{"compound": "Zr2ZnC", "space_group": "P63/mmc", "method": "optB86b-vdW", "formation energy [eV atom⁻¹]": -0.58}
{"compound": "LaZn2HgSi", "space_group": "Fmm2", "method": "HSE", "V/N [Å^3/atom]": 20.6}
{"compound": "KNa3O2", "space_group": "P-4m2", "method": "HSE", "remark": "doubtful: it includes the strain energy of another functional's geometry", "formation energy [eV atom⁻¹]": -1.11}
{"compound": "Pt3RhCu2Al6", "space_group": "I4mm", "system": "+2% equibiaxial strain in (001)", "method": "optB88-vdW", "remark": "doubtful", "strain energy Es [meV atom⁻¹]": 5.397}
{"compound": "TaNbBi2", "space_group": "Pmm2", "system": "-2% equibiaxial strain in (010)", "method": "GGA-PBEsol", "remark": "doubtful: it relaxed to a cell whose proportions differ from the given one's by over 8%", "computed energy gap [eV]": 0.00}
{"compound": "Zn3SnO", "space_group": "Pm-3m", "method": "r2SCAN+SOC", "V/N [Å^3/atom]": 15.6}
{"compound": "AlB2-type MnB2", "system": "ε_[1-100] = +0.75%, uniaxial", "method": "MS2", "net magnetic moment μ [μB per atom]": 0.00, "lab value": "unstrained MnB2 (P6/mmm): saturation moment per atom = 0.19 μB (per Mn atom, corrected for Mn3B4 impurity)"}
{"compound": "Na2Li2Cd2Se3S", "space_group": "C2", "method": "r2SCAN+D3(BJ)", "electron effective mass m* [mₑ]": 0.19}
{"compound": "SrRu2S4O2", "space_group": "C2", "method": "MACE-MPA-0 (machine-learned potential)", "remark": "doubtful: it relaxed to a cell whose proportions differ from the given one's by over 8%; without LO-TO splitting", "highest Γ-point phonon frequency [cm⁻¹]": 434}
{"compound": "tetragonal YNbO4", "system": "ε_[001] = -1.5%, uniaxial", "method": "GGA-PBEsol", "remark": "without LO-TO splitting", "highest Γ-point phonon frequency [cm⁻¹]": 783, "lab value": "unstrained YNbO4 (M fergusonite (monoclinic), C2/c): highest zone-centre phonon = 832 cm⁻¹ (Raman-active modes only, Raman spectroscopy)"}
{"compound": "YCuSn", "space_group": "P63mc", "method": "PET-OMAD-S (machine-learned potential)", "V/N [Å^3/atom]": 20.8}
{"compound": "Fe5W3", "space_group": "R32", "method": "HSE", "computed energy gap [eV]": 0.00}